Simulation summary

When the (110) surface of MgPtNiAl in F-43m (4.3 Å slab) is calculated with HSE06 (remark: doubtful), the DOS near EF (about ±0.2 eV) is 0.409 states/eV per atom.
We ran r²SCAN+SOC on the (010) surface of TiPt2 in Immm (9.4 Å slab) and found that its DOS near EF (about ±0.2 eV) is 0.932 states/eV per atom.
When the (311) surface of BaBi3 in Pm-3m (6.1 Å slab) is calculated with GGA-PBEsol, the DOS near EF (about ±0.2 eV) is 0.539 states/eV per atom.
We ran GGA-PBEsol on the (101) surface of Cr2Rh3Zn in P4/mmm (5.7 Å slab) and found that its DOS near EF (about ±0.2 eV) is 1.340 states/eV per atom, its spin polarisation near the Fermi level is 53.14 % and its maximum site-projected spin moment is 3.161 μB.
We ran r²SCAN on the (010) surface of Co2Pt2Cu in Imm2 (3.6 Å slab) and found that its DOS near EF (about ±0.2 eV) is 0.647 states/eV per atom, its spin polarisation near the Fermi level is -49.51 % and its maximum site-projected spin moment is 2.217 μB.
When the (100) surface of BaIr2In5 in Immm (4.3 Å slab) is calculated with GGA-PBEsol, the DOS near EF (about ±0.2 eV) is 0.552 states/eV per atom.
When the (001) surface of PtSn4 in P4/nbm (11.2 Å slab) is calculated with BEEF-vdW (remark: doubtful), the DOS near EF (about ±0.2 eV) is 0.405 states/eV per atom.
When the (10-10) surface of Fe7Co2 in P-3m1 (13.7 Å slab) is calculated with r²SCAN, the DOS near EF (about ±0.2 eV) is 0.492 states/eV per atom, the spin polarisation near the Fermi level is -41.46 % and the maximum site-projected spin moment is 3.115 μB.
When a (101) film of HfPt2 (about 13 Å thick ({301} on the underlying tetragonal axes), with Cu for the outermost Pt) is calculated with HSE06, the DOS near EF (about ±0.2 eV) is 0.353 states/eV per atom.
When the (001) surface of V2Al3 in P4_132 (10.0 Å slab) is calculated with WC, the DOS near EF (about ±0.2 eV) is 0.811 states/eV per atom.
When the (100) surface of Mg3PdIn in C2/m (10.2 Å slab) is calculated with LDA (remark: doubtful), the DOS near EF (about ±0.2 eV) is 0.364 states/eV per atom.
When the (100) surface of LuB2C in Pbam (13.3 Å film) is calculated with SG4, the DOS near EF (about ±0.2 eV) is 0.204 states/eV per atom.
When the (110) surface of Mg5Rh4Pt in P4/mmm (8.7 Å film) is calculated with r²SCAN, the DOS near EF (about ±0.2 eV) is 0.583 states/eV per atom.
When the (110) surface of Ni3Te2Se4 in C2/m (7.2 Å slab) is calculated with r²SCAN, the DOS near EF (about ±0.2 eV) is 0.587 states/eV per atom.
We ran HSE06 on the (100) surface of VCr2Mn in I4/mmm (4.0 Å slab) and found that its DOS near EF (about ±0.2 eV) is 0.738 states/eV per atom.
When LaRhSi2 in P2_1/m is calculated with GGA-PBEsol, the DOS near EF (about ±0.2 eV) is 0.616 states/eV per atom, the Hill-averaged shear modulus GH is 58.89 GPa, the Hill-averaged Young's modulus is 152.9 GPa, the Poisson's ratio (Hill) is 0.298, the aggregate compressional wave velocity VP is 5.561 km s⁻¹ and the aggregate shear-wave velocity VS is 2.981 km s⁻¹.
We ran r²SCAN on the (101) surface of gamma-ZrH (5.4 Å slab) and found that its DOS near EF (about ±0.2 eV) is 0.977 states/eV per atom.
We ran r²SCAN on the (101) surface of TaAs2 in I4/mmm (9.5 Å slab) (remark: doubtful) and found that its DOS near EF (about ±0.2 eV) is 0.401 states/eV per atom.
We ran MS0 on the (110) surface of PtNiAl2 in Fm-3m (10.5 Å slab) and found that its DOS near EF (about ±0.2 eV) is 0.455 states/eV per atom.
When L10 VRh is calculated with MS-B86bl, the DOS near EF (about ±0.2 eV) is 1.048 states/eV per atom and the ⟨vF⟩ is 4.500 10⁵ m/s.
We ran HSE06 on Ba2SrCa in P4mm and found that its DOS near EF (about ±0.2 eV) is 0.875 states/eV per atom and its ⟨vF⟩ is 2.619 10⁵ m/s.
We ran GGA-PBEsol on the (110) surface of PdAuIn2 in Fm-3m (9.4 Å slab) (remark: doubtful) and found that its DOS near EF (about ±0.2 eV) is 0.379 states/eV per atom.
We ran BEEF-vdW on the (010) surface of Al2AsSb in R-3m (7.6 Å slab) and found that its DOS near EF (about ±0.2 eV) is 0.449 states/eV per atom.
We ran r²SCAN+D3(BJ) on Nb2IrS6 in C2/m and found that its DOS near EF (about ±0.2 eV) is 0.156 states/eV per atom.